Calculated properties

We ran HSE06 ΔSCF on r²SCAN+rVV10 geometries on a surface Ge atom (bonded to 3 Ge, and to I of the adsorbate; 0.6 Å below the adsorbate-free surface's top heavy atom; one of 3 alike) beside intact adsorbed HfI4 on bare Ge(100), with buckled dimers (p(2×2)) (coverage 0.78 per nm²) (remark: its lab check passed, but had no case like this; a 3p hole stands in for the 3d one) and found that its BE(Ge 3d5/2) relative to E_vac of the surface prior to adsorption (single-line experimental calibration) is 34.18 eV and its Ge 3d5/2 chemical shift referenced to the substrate's own Ge 3d5/2 line is 0.36 eV.